DFT results

Sc₂Se₃ (#166), two-dimensional structure, 2L by sX-LDA → E_vac − E_CBM 5.06 eV
CaAg₃Ga₃ (#11) by DFT-PBEsol → bulk modulus B_0 74 GPa
Sc₂MoGa₅ (#107) by SG4 → density of states within about 0.2 eV of the Fermi energy 0.441 states/eV per atom
Hf₂CSi (#194), neutral hafnium vacancy (VHf), 32 atoms/cell by HSEsol → density of states within about 0.4 eV of the Fermi energy 0.245 states/eV per atom
Ag2SiSeTe2 (Cmc21), (010) surface, 7.4 Å film by DFT-PBEsol → calculated direct band gap 1.059 eV
Mg₂Pt₄Pd₂B, slab model of the (101) surface, approximately 9 Å thick, {111} in cubic notation by DFT-HSE06 → electron work function 4.97 eV
(010) Ti₃Nb surface (#38), thickness t = 7.9 Å by DFT-PBEsol → density of states within about 0.2 eV of the Fermi energy 1.420 states/eV per atom
Ir₂NiGe₄ (#12) by DFT-r2SCAN → formation enthalpy -0.24 eV atom⁻¹